First-principles data

a-HfO2 slab with 6.7 surface OH per nm², inhibitor layer of trimethoxy(propyl)silane (bound by Si(nPr)(OMe)3 + H* → SiC5H13O2* + CH4O), 1.19 nm² surface unit cell | ωB97M-V//r2SCAN+rVV10 (remark: r2SCAN+rVV10 missed its lab check on layers' densities and losses; one patch of a glass that a learned potential made) | saturation coverage (until sites run out or further molecules gain over 0.6 eV less than the first): 2.5 molecules per nm²
free-standing brookite TiO2 nanosheet with (010) faces and 4 cation layers, 9.2 x 5.4 x 5.1 Å reference cell for hkl, uncovered surfaces | r2SCAN+rVV10 (remark: not checked against measurements) | mean bond length of O bound to 2 cations (at the surface): 1.83 Å | mean Bader charge of O bound to 2 cations (at the surface): -1.08 e | mean bond length of O bound to 3 cations (at the surface): 1.95 Å | mean Bader charge of O bound to 3 cations (at the surface): -1.17 e
Si32C16O48H32 model of organosilicate glass (SiCOH) in which one bridge in four is CH2, one H2 molecule, bottleneck of one simulation box, ring composition Si9C1O8, nearest atom of the unperturbed glass 2.17 Å from the center, minimum guest–host separation r(H···H) = 2.06 Å | r2SCAN on r2SCAN+rVV10 geometries (remark: not checked against measurements; the glass is a bond-switching model) | barrier to permeation (highest point of the easiest path through the glass, relative to the free gas): 0.40 eV | barrier to diffusion (highest point of the easiest path through the glass, relative to the lowest site): 0.46 eV
S replacing Al at the coincidence heterointerface of RuAl(110) and the Ti-terminated (111) face of TiN, one solute atom per 1.64 nm², with TiN strained 1.7% and -1.2% to fit a 13:21 surface-cell match at 11.3° rotation | RPBE (remark: not checked against measurements; an idealized interface, with no sites tried inside the TiN) | segregation energy from a substitutional site in bulk RuAl (negative if bound) (most stable site): -1.16 eV
N on O's site in amorphous In-Ga-Zn oxide (In:Ga:Zn = 3:1:2), at an O site originally bonded to Zn at 1.93 Å, Zn at 1.94 Å, In at 2.05 Å | r²SCAN (remark: a learned potential made the glass; not checked against measurements, and a related check on crystals missed; one site in one model) | transition level above valence band (+1/-1): 0.68 eV
4H-silicon carbide, Be at the Si position (BeSi), 4H polytype, Si(h) site, q = -2, no phonon-carrier scattering, directionally averaged | HSE06 (partly with r2SCAN force constants) + T-matrix and Boltzmann transport (remark: the same calculation in r2SCAN missed its lab check on dopants that give free carriers; the defect's scattering is probably a little low; the change in the bonds probably reaches beyond the atoms calculated) | threshold defect concentration (lowering the lattice thermal conductivity at 300 K by 10%): 3.3e+19 cm⁻³ | threshold defect concentration (lowering the lattice thermal conductivity at 300 K by 50%): 5.5e+20 cm⁻³
gas-phase reaction [Au(triaz)]2 → 2 Au(triaz), triaz: 1,3-diisopropyltriazenido | ωB97M(2)//PBE0-D3(BJ) (remark: not checked against measurements) | dissociation enthalpy at 298 K: 471.5 kJ/mol
aqueous-phase scission of the gallium–antimony bond in GaCl2(H2O)-SbH2 (a molecular model for GaSb) by H3PO4, adduct-free direct pathway, 1 M etchant, 3 added explicit waters | ωB97M-V/C-PCM//B3LYP-D4 (remark: this method missed its lab check; includes the metal's uptake of water; the metal may hold too few waters) | Gibbs energy of the reactant complex relative to the separated reactants (25 °C): 7.8 kJ/mol | Gibbs energy of the transition state relative to the separated reactants (Ga-O forms, Ga-Sb breaks and 2 H transfers, 25 °C): 111.4 kJ/mol | Gibbs energy of the product complex relative to the separated reactants (25 °C): 7.6 kJ/mol